DFT results

Crystal & Symmetry & Case & Functional & RPBE energy relative to the lower-energy structure reported for its trial [meV atom⁻¹] \\
\hline
Nb2O5 (diniobium pentoxide) & C2/m & compare: structure & RPBE against the same structure relaxed again & -15 \\
BaPd & P63/mmc & compare: structure & RPBE against the same structure relaxed again & 40 \\